DFT results

tantalum niobium germanide Ta2NbGe6 (space group C222), (010) plane strained biaxially by +2% by GGA-PBEsol -> cell length a 5.035 Å, cell parameter along the b axis 8.473 Å, unit-cell parameter c 6.888 Å, volumetric mass density 10.06 g/cm3, average nearest-neighbor distance ⟨d_NN⟩ 2.700 Å, smallest first-neighbour distance of tantalum 2.710 Å
ordered Sn0.2Si0.8C (space group R3m), P = 6 GPa by GGA-PBE -> cell length a 3.162 Å, unit-cell parameter c 39.04 Å, volumetric mass density 4.291 g/cm3, average nearest-neighbor distance ⟨d_NN⟩ 1.892 Å, smallest first-neighbour distance of carbon 1.834 Å, longest C bond length in the first coordination shell 2.050 Å
Hf2CSi (space group R-3m) by GGA-PBE -> cell length a 3.297 Å, unit-cell parameter c 19.92 Å, volumetric mass density 10.55 g/cm3, average nearest-neighbor distance ⟨d_NN⟩ 2.414 Å, smallest first-neighbour distance of hafnium 2.285 Å, longest Hf bond length in the first coordination shell 2.285 Å
Ga2ScInO6 (space group R3), -3% biaxial strain in the (0001) plane by GGA-PBEsol -> cell length a 5.030 Å, unit-cell parameter c 14.40 Å, volumetric mass density 6.238 g/cm3, average nearest-neighbor distance ⟨d_NN⟩ 1.949 Å, smallest first-neighbour distance of gallium 1.918 Å, longest Ga bond length in the first coordination shell 2.037 Å
ordered Nb0.25Ta0.75Si (space group Pmmm), P = 10 GPa by r2SCAN meta-GGA -> cell length a 3.513 Å, cell parameter along the b axis 3.687 Å, unit-cell parameter c 9.192 Å, volumetric mass density 10.43 g/cm3, average nearest-neighbor distance ⟨d_NN⟩ 2.552 Å, smallest first-neighbour distance of tantalum 2.546 Å
boron nitride (space group F-43m), P = 4.5 GPa by r2SCAN meta-GGA -> cell length a 3.596 Å, volumetric mass density 3.544 g/cm3, average nearest-neighbor distance ⟨d_NN⟩ 1.557 Å, smallest first-neighbour distance of boron 1.557 Å, longest B bond length in the first coordination shell 1.557 Å, ΔV/V -1.119 %; vs measured: BN (zincblende, F-43m) at ambient pressure: a = 3.615 Å (298 K), density 3.4 g/cm³ (technical-grade ceramic, approximate guide value)
iridium cobalt silicide IrCo3Si4 (space group R3), (0001) plane strained biaxially by -2% by GGA-PBE -> cell length a 6.276 Å, unit-cell parameter c 7.995 Å, volumetric mass density 8.793 g/cm3, average nearest-neighbor distance ⟨d_NN⟩ 2.334 Å, smallest first-neighbour distance of silicon 2.325 Å, longest Si bond length in the first coordination shell 2.908 Å
CdSnSiGeO7 (space group P1) by GGA-PBE -> cell length a 4.811 Å, cell parameter along the b axis 5.547 Å, unit-cell parameter c 5.604 Å, volumetric mass density 5.180 g/cm3, average nearest-neighbor distance ⟨d_NN⟩ 1.775 Å, smallest first-neighbour distance of oxygen 1.625 Å